Simulation summary

compound; space group; system; method; theoretical smallest direct gap [eV]
RbClF2; R-3m; on the lattice of CsClF2; HSE; 5.499
Cs1 Pb2 Rb1 S1 Te2; Cm; -; r2SCANh; 1.968